Calculated properties

compound  functional  Si-I bond length within the adsorbate [Å]
SiIN(C(CH$_3$)(NCH$_3$))(CH$_3$)* on CoSi$_2$(111) (Si-terminated)  rev-vdW-DF2  2.51
SiI2OCH3 adsorbed on Si-terminated ZrSi2(021) (axes c < a < b)  rev-vdW-DF2  2.49